Calculated properties

formula, symmetry, theory, lattice parameter along the a axis [Å], c-axis length [Å]
tetragonal Mg-Sc-Sn compound MgSc2Sn, No. 123, r²SCAN, 4.532, 4.322